Computed values

Within AM05, the neutral point defect In_Sb (site 2 of 2) in triclinic As1 In4 Sb3 [P-1] (32-atom cell) is found to have a DOS near EF (about ±0.4 eV) of 0.499 states/eV per atom.